tantalum carbide TaC (Fm-3m), V_Ta–B complex by RPBE on rescaled r²SCAN geometries (remark: not checked against measurements) => log10 of the vacancies per host atom needed to trap half of the B (100 °C) -42.2, log10 of the vacancies per host atom needed to trap half of the B (400 °C) -23.6, log10 of the vacancies per host atom needed to trap half of the B (800 °C) -15.0
titanium silicide TiSi (Pnma), V_Ti–B complex by r2SCAN meta-GGA (remark: not checked against measurements) => log10 of the vacancies per host atom needed to trap half of the B (100 °C) -15.8, log10 of the vacancies per host atom needed to trap half of the B (400 °C) -9.0, log10 of the vacancies per host atom needed to trap half of the B (800 °C) -5.8
Cu-Al compound CuAl2 (I4/mcm), V_Al–B complex by PBEsol on rescaled r²SCAN geometries (remark: not checked against measurements) => log10 of the vacancies per host atom needed to trap half of the B (100 °C) -8.4, log10 of the vacancies per host atom needed to trap half of the B (400 °C) -4.7, log10 of the vacancies per host atom needed to trap half of the B (800 °C) -3.0
RhAl (Pm-3m), B trapped at a vacancy of Rh by PBEsol on rescaled r²SCAN geometries (remark: not checked against measurements) => log10 of the vacancies per host atom needed to trap half of the B (100 °C) -21.5, log10 of the vacancies per host atom needed to trap half of the B (400 °C) -12.4, log10 of the vacancies per host atom needed to trap half of the B (800 °C) -8.2